Calculated properties

## AlB2-type TaB2 [P6/mmm], compare: mixture
LDA against the same mixture relaxed again results
energy in LDA above the mixture of its competing phases: 29 meV per atom

## ScCo2As [Fm-3m], compare: mixture
LDA against the same mixture relaxed again results
energy in LDA above the mixture of its competing phases: 240 meV per atom

## Ho3Ni6Ge2 [Im-3m], compare: mixture
LDA against the same mixture results
energy in LDA above the mixture of its competing phases: 4 meV per atom

## TaFe3 [P63/mmc], compare: mixture
LDA against the same mixture relaxed again results
energy in LDA above the mixture of its competing phases: 125 meV per atom

## TaS [P-6m2], compare: mixture
LDA against the same mixture relaxed again results
energy in LDA above the mixture of its competing phases: 99 meV per atom

## ordered MoGe$_{0.75}$Si$_{1.25}$ [No. 129], compare: mixture
LDA against the same mixture relaxed again results
energy in LDA above the mixture of its competing phases: 7 meV per atom

## Ba$_3$Nb$_8$HO$_{13}$ [No. 65], compare: mixture
LDA against the same mixture relaxed again results
energy in LDA above the mixture of its competing phases: 25 meV per atom

## Hf3Hg2N2 [R-3m], compare: mixture
LDA against the same mixture relaxed again results
energy in LDA above the mixture of its competing phases: 27 meV per atom

## PbHfO3 [Pbam], compare: mixture
LDA against the same mixture relaxed again results
energy in LDA above the mixture of its competing phases: 21 meV per atom

## Ba$_5$Pa$_4$O$_{15}$ [No. 165], compare: mixture
LDA against the same mixture relaxed again results
energy in LDA above the mixture of its competing phases: 30 meV per atom

## half-Heusler TiFeSb, compare: mixture
LDA against the same mixture relaxed again results
energy in LDA above the mixture of its competing phases: -61 meV per atom

## Pt$_3$Rh$_6$Se$_{16}$ [No. 10], compare: mixture
LDA against the same mixture relaxed again results
energy in LDA above the mixture of its competing phases: 54 meV per atom

## LuScO$_2$ [No. 166], compare: mixture
LDA against the same mixture relaxed again results
energy in LDA above the mixture of its competing phases: 54 meV per atom

## Lu$_2$Hf$_3$ [No. 63], compare: mixture
LDA against the same mixture relaxed again results
energy in LDA above the mixture of its competing phases: 21 meV per atom

## B20 CoSi [No. 198], compare: mixture
LDA against the same mixture relaxed again results
energy in LDA above the mixture of its competing phases: -148 meV per atom

## Sm3Y2Pt2Bi [I-42m], compare: mixture
LDA against the same mixture relaxed again results
energy in LDA above the mixture of its competing phases: 22 meV per atom

## ScFeP [Pnma], compare: mixture
LDA against the same mixture relaxed again results
energy in LDA above the mixture of its competing phases: -139 meV per atom

## Sc$_2$Os [No. 139], compare: mixture
LDA against the same mixture relaxed again results
energy in LDA above the mixture of its competing phases: 0.0 meV per atom

## Co$_2$HfGe [No. 225], compare: mixture
LDA against the same mixture relaxed again results
energy in LDA above the mixture of its competing phases: 78 meV per atom

## Cs$_2$Ba$_{25}$Ti$_2$O$_{28}$ [No. 99], compare: mixture
LDA against the same mixture relaxed again results
energy in LDA above the mixture of its competing phases: 23 meV per atom

## Sc$_2$CuSi [No. 38], compare: mixture
LDA against the same mixture relaxed again results
energy in LDA above the mixture of its competing phases: 55 meV per atom

## CuNbSe$_2$ [No. 58], compare: mixture
LDA against the same mixture relaxed again results
energy in LDA above the mixture of its competing phases: 38 meV per atom

## LiYMg$_6$ [No. 215], compare: mixture
LDA against the same mixture relaxed again results
energy in LDA above the mixture of its competing phases: 53 meV per atom

## HfGe [No. 225], compare: mixture
LDA against the same mixture relaxed again results
energy in LDA above the mixture of its competing phases: 69 meV per atom

## Nb$_4$WO$_{13}$ [No. 1], compare: mixture
LDA against the same mixture relaxed again results
energy in LDA above the mixture of its competing phases: 1 meV per atom

## La5Ag2Sb [I4/mcm], compare: mixture
LDA against the same mixture relaxed again results
energy in LDA above the mixture of its competing phases: 31 meV per atom

## K$_3$Au [No. 63], compare: mixture
LDA against the same mixture relaxed again results
energy in LDA above the mixture of its competing phases: 12 meV per atom

## BaCoGeO [No. 129], compare: mixture
LDA against the same mixture relaxed again results
energy in LDA above the mixture of its competing phases: 59 meV per atom